Computed values

r2SCAN+rVV10//rev-vdW-DF2 gives the reaction CO* → C* + O* on Sc/Si-terminated ScSi(010) (axes c < a < b) (remark: the same calculation in rev-vdW-DF2 missed its lab check; the program warned about an electronic state) an E_a from the adsorbed reactant of 0.65 eV and a transition-state energy relative to the gas-phase reactant of -1.09 eV.
rev-vdW-DF2 predicts that hydrogen transfer from adsorbed SiH3OCH(CH2N(CH3)2)(CH3) to the Ni-terminated δ-Ni2Si(100) surface (b < a < c cell) leaving adsorbed SiH2OCH(CH2N(CH3)2)(CH3) (remark: this method missed its lab check; it probably has a faster way to split) has an E_a from the adsorbed reactant of 0.01 eV and a transition-state energy relative to the gas-phase reactant of -3.07 eV.
optB88-vdW//rev-vdW-DF2 gives the reaction COOH* → CO* + OH* on Si-terminated CoSi2(111) (remark: the same calculation in rev-vdW-DF2 missed its lab check) an E_a from the adsorbed reactant of 0.72 eV.
RPBE//rev-vdW-DF2 predicts that dissociation of adsorbed CH3C(CH2)CH3 into CH3C(CH2)CH2* and H* on Al-terminated RuAl(100) has an E_a from the adsorbed reactant of 1.09 eV and a transition-state energy relative to the gas-phase reactant of 1.08 eV.
rev-vdW-DF2 gives the reaction IrO(cod)* → IrO* + cod* on Ir(111) (cod: 1,5-cyclooctadiene) (remark: this method missed its lab check) an E_a from the adsorbed reactant of 1.92 eV.
optB88-vdW//rev-vdW-DF2 gives the reaction CH2* → CH* + H* on Ru(0001) (remark: the same calculation in rev-vdW-DF2 missed its lab check) an E_a from the adsorbed reactant of 0.08 eV.
rev-vdW-DF2 gives SiSiSi* → Si2* + Si* on Mo(321) (remark: this method missed its lab check; an adsorbate's atoms are at most weakly bonded to each other) an E_a from the adsorbed reactant of 0.38 eV.
r2SCAN+rVV10//rev-vdW-DF2 predicts that the reaction cyclo[CH(SiH3)CHCHCHCH]* → (Cp)* + SiH3* on Si-terminated NiSi2(111) (remark: the same calculation in rev-vdW-DF2 missed its lab check) has an E_a from the adsorbed reactant of 1.44 eV and a transition-state energy relative to the gas-phase reactant of -0.05 eV.
optB88-vdW//rev-vdW-DF2 predicts that the reaction WOCl* → WO* + Cl* on W(110) (remark: the same calculation in rev-vdW-DF2 missed its lab check) has an E_a from the adsorbed reactant of 0.74 eV.
RPBE//rev-vdW-DF2 gives Rh(cyclo-C(CH2)CHCHCHCH)* → Rh* + cyclo-C(CH2)CHCHCHCH* on Rh(111) (remark: the saddle has no imaginary mode on a rigid slab) an E_a from the adsorbed reactant of 0.47 eV.
optB88-vdW//rev-vdW-DF2 predicts that the reaction cyclo[CH(O)CHCHCHCH]* → CHCHCHCHCHO* on Cu(111) (remark: the same calculation in rev-vdW-DF2 missed its lab check) has an E_a from the adsorbed reactant of 0.78 eV.
rev-vdW-DF2 predicts that the reaction SiH2F2* → SiH2F* + F* on Si-terminated C54-TiSi2(111) (remark: this method missed its lab check) has an E_a from the adsorbed reactant of 0.77 eV and a transition-state energy relative to the gas-phase reactant of 0.37 eV.